| compound | case | theory | remark | result |
|---|---|---|---|---|
| clean (0001) facet of Ru | reaction [S]* + HfCl4 → Cl* + [S]HfCl3* at a full inhibitor layer of benzenethiol (bound by PhSH → C6H5* + S* + ½ H2; 1.9 per nm²), in-plane cell area 1.57 nm² | r2SCAN+rVV10 | not checked against measurements | ΔE_rxn (separated reactants → adsorbed products) -0.24 eV |
| surface reaction CH₂CHCCH₂(ads) + O(ads) → CH₂CHCCH(ads) + OH(ads) on Rh(211) | - | RPBE//rev-vdW-DF2 | not checked against measurements | energy of reaction with all species adsorbed separately -0.58 eV |
| reaction Ti(N(CH3)2)2(NH3)Cl* → Ti(N(CH3)2)2(HCl)(NH2)* on N/Ti-terminated TiN(100) | - | rev-vdW-DF2 | this method puts whole depositions too far uphill | energy of reaction with all species adsorbed separately 1.62 eV |
| reaction Si(CH3)(N(C(CH3)(NCH3))(CH3))* → Me-amd* + SiCH3* on Cu(111) | Me-amd: N,N'-dimethylacetamidinate | RPBE//rev-vdW-DF2 | not checked against measurements | energy of reaction with all species adsorbed separately 0.15 eV |
| amorphous SiO2 with 4.1 OH per nm² | reaction [C2F3O2]* + MoO2Cl2 → Cl* + [C2F3O2]MoO2Cl at a full inhibitor layer of CF3COOH (bound by CF3COOH + OH* → C2O2F3* + H2O; 3.4 per nm²), less one molecule per cell,, 1.45 nm² cell | optB88-vdW//r2SCAN+rVV10 | not checked against measurements; one patch of a glass that a learned potential made; the slab has a lower form | ΔE_rxn (separated reactants → adsorbed products) -0.05 eV; ΔE_rxn (separated reactants → separated products) 0.62 eV |
| a-HfO₂ with a surface OH coverage of 6.7 per nm² | reaction [C2H5S]* + HfCp(NMe2)3 → NMe2* + [C2H5S]Hf(C5H5)(NMe2)2 (HfCp(NMe2)3 = (cyclopentadienyl)tris(dimethylamido)hafnium) at a full inhibitor layer of ethanethiol (bound by EtSH + OH* → C2H5S* + H2O; 3.3 per nm²), in-plane cell area 1.19 nm² | optB88-vdW//r2SCAN+rVV10 | not checked against measurements; one patch of a glass that a learned potential made; the separated products may be too high | ΔE_rxn (separated reactants → separated products) 0.02 eV |
| dissociation of adsorbed CH₃NC(CH₃)NCH₂ into adsorbed CH₃NC(CH₃)NCH and H on the Al/Rh-terminated RhAl(110) surface | - | rev-vdW-DF2 | not checked against measurements | energy of reaction with all species adsorbed separately 0.12 eV |
| the reaction SiHF* → SiH* + F* on Si-terminated NiSi2(111) | - | RPBE//rev-vdW-DF2 | not checked against measurements | energy of reaction with all species adsorbed separately -0.23 eV |